CoNb5Ta4 (#123); PBEsol+DMFT; largest long-lived d-shell local moment in the paramagnetic state 0.348 μB; highest instantaneous on-site magnetic moment of the d electrons 1.748 μB; m*/m_band 1.124
O2VW (#166); PBEsol+DMFT; largest long-lived d-shell local moment in the paramagnetic state 0.689 μB; highest instantaneous on-site magnetic moment of the d electrons 1.850 μB; m*/m_band 1.678